At the DFT (r2SCAN) level, Ca3CuGa3Si2 in P-62m shows a bulk modulus of 64 GPa. According to DFT (r2SCAN), La3IrPt in C2/m has a bulk modulus of 56 GPa. According to DFT (r2SCAN), ScFeC2 in P4/nmm, No. 129 has a bulk modulus of 176 GPa. According to DFT (r2SCAN), Sc6IrZn5 in Cmmm, No. 65 has a bulk modulus of 93 GPa. At the DFT (r2SCAN) level, Y2MnInC in P4/mmm, No. 123 shows a bulk modulus of 88 GPa. At the DFT (r2SCAN) level, Sr2AuGa3Sn4 in P-4m2, No. 115 shows a bulk modulus of 52 GPa. According to r²SCAN+rVV10, In2Ta3Te6 in R32, No. 155 has a bulk modulus of 43 GPa. At the DFT (r2SCAN) level, Ba2AgAu3Al4 in P-4m2, No. 115 shows a bulk modulus of 70 GPa. At the r²SCAN+rVV10 level, C8H18Cu3N12O6S2 in P-1, No. 2 shows a bulk modulus of 14 GPa. At the DFT (r2SCAN) level, GdTa3O9 in Pnma, No. 62 shows a bulk modulus of 185 GPa. At the DFT (r2SCAN) level, KV3O6(SeO3)2 in P6_3, No. 173 shows a bulk modulus of 32 GPa. According to DFT (r2SCAN), Mn2AgZn9 in P4/mmm has a bulk modulus of 97 GPa. According to DFT (r2SCAN), Dy8Rh5C12 in C2/m, No. 12 has a bulk modulus of 122 GPa. At the r²SCAN+U level, V6O13 in Fmmm, No. 69 shows a bulk modulus of 181 GPa. At the DFT (r2SCAN) level, AgBiVO5 in P-1 shows a bulk modulus of 58 GPa. According to DFT (r2SCAN), Hf2N in Pnnm has a bulk modulus of 200 GPa. According to DFT (r2SCAN), Pd6CuIn5 in Immm has a bulk modulus of 137 GPa. According to DFT (r2SCAN), ScPt3Ga3 in R-3, No. 148 has a bulk modulus of 151 GPa. At the DFT (r2SCAN) level, InSn2S4 in Cmmm, No. 65 shows a bulk modulus of 53 GPa. According to DFT (r2SCAN), La3Ni4Si4 in Immm has a bulk modulus of 109 GPa. At the DFT (r2SCAN) level, AgCrHfS4 in P2/m, No. 10 shows a bulk modulus of 60 GPa. At the r²SCAN+rVV10 level, Na4SnSe4 in P-42_1c, No. 114 shows a bulk modulus of 25 GPa. According to DFT (r2SCAN), Co2CuGa3 in P4/mmm, No. 123 has a bulk modulus of 161 GPa. At the DFT (r2SCAN) level, YPdZn in Pnma shows a bulk modulus of 97 GPa.